formula, symmetry, method, remark, ΔHf [eV per atom]
Pt3Se8, "R-3, rhombohedral", DFT (LDA), doubtful: it includes the strain energy of another functional's geometry, -0.2